Calculated properties

At the optB88-vdW//rev-vdW-DF2 level, the reaction Rh(acac)(CO)2* → Rh(acac)(CO)* + CO* on Rh(111) precovered with 5.1 C2H5 per nm² (1.57 nm² cell, acac: acetylacetonate) (remark: the same calculation in rev-vdW-DF2 missed its lab check on clean surfaces' barriers) shows a barrier height from the adsorbed reactant to the transition state of 0.27 eV, an ETS relative to the gas-phase reactant of -1.39 eV and an ETS(covered) − ETS(clean), both relative to the gas phase of 1.64 eV. According to rev-vdW-DF2, the reaction Ru(tmm)(CO)3* → Ru(CH2C(CH)CH2)(CO)3* + H* on Al-terminated RuAl(100) precovered with 16.1 H per nm² (1.61 nm² cell, tmm: trimethylenemethane) (remark: this method missed its lab check on clean surfaces' barriers) has a barrier height from the adsorbed reactant to the transition state of 1.28 eV and an ETS(covered) − ETS(clean), both relative to the gas phase of -0.69 eV. At the RPBE//rev-vdW-DF2 level, the reaction Ir(CH2CHCH2)(CO)3* → Ir(CH2CCH2)(CO)3* + H* on Ir(211) precovered with 7.7 CO per nm² (1.82 nm² cell) (remark: an adsorbed state may be short-lived; it may split as it lands; the reactant is unbound in this method, so this means little; the top lies below the separated reactants or products) shows a barrier height from the adsorbed reactant to the transition state of -0.24 eV. At the rev-vdW-DF2 level, the reaction CH3CH2OH* → CH3CHOH* + H* on Ru(0001) precovered with 2.9 CH2CHCH2 per nm² (1.02 nm² cell) (remark: this method missed its lab check on clean surfaces' barriers) shows a barrier height from the adsorbed reactant to the transition state of 0.85 eV and an activation energy of the reverse reaction from the separately adsorbed products of 1.06 eV. At the rev-vdW-DF2 level, the reaction Cu(CH3N(CH2)CH2CH(CH3)O)* → Cu* + CH3N(CH2)CH2CH(CH3)O* on Al/Cu-terminated θ-CuAl2(101) (remark: this method missed its lab check; the surface itself rearranges; an earlier saddle may be higher) shows a barrier height from the adsorbed reactant to the transition state of 0.63 eV. At the RPBE//rev-vdW-DF2 level, the reaction Mo((CH3)3CN)2(N(CH3)2)2* → Mo(CH3C(CH2)(CH3)N)((CH3)3CN)(N(CH3)2)2* + H* on Mo(321) precovered with 7.8 H per nm² (1.67 nm² cell) (remark: the reactant is unbound in this method, so this means little) shows a barrier height from the adsorbed reactant to the transition state of 0.64 eV. At the RPBE//rev-vdW-DF2 level, the reaction Cu(CH3C(O)CHC(CH2)O)* → Cu* + CH3C(O)CHC(CH2)O* on Al/Cu-terminated η2-CuAl(001) (axes b < c < a) shows a barrier height from the adsorbed reactant to the transition state of 0.46 eV. At the optB88-vdW//rev-vdW-DF2 level, the reaction Ni(CH2CHCH2)* → Ni* + CH2CHCH2* on Ni/Si-terminated NiSi(010) (axes b < a < c) (remark: the same calculation in rev-vdW-DF2 missed its lab check; only an estimate, as no saddle converged) shows a barrier height from the adsorbed reactant to the transition state of 0.67 eV.